Computed values

wurtzite Zn₀.₆₇Mg₀.₃₃O with 2.08% uncompensated vacancies on the oxygen sublattice, zero external stress, random alloy modelled by one Zn₃₂Mg₁₆O₄₇ SQS, no domain walls; DFT-LDA (remark: not checked against measurements); piezoelectric constant e33 1.41 C/m²; piezoelectric constant e31 -0.64 C/m²; piezoelectric constant e15 -0.46 C/m²; piezoelectric constant e31,f of a clamped film -1.41 C/m²
polar orthorhombic (Pca21) ZrO₂ with Lu on 6.25% of the cation sites and compensating vacancies on 1.56% of the O sites, single-domain (001) epitaxial film at 0% in-plane biaxial strain, single Zr₃₀Lu₂O₆₃ SQS, 1 ∥ long axis, 3 ∥ polarization defined relative to the fluorite phase; r²SCAN+rVV10 (remark: not checked against measurements); piezoelectric constant e33 -1.43 C/m²; piezoelectric constant e31 -1.25 C/m²; piezoelectric constant e32 -1.71 C/m²; piezoelectric constant e15 -0.18 C/m²; piezoelectric constant e24 0.71 C/m²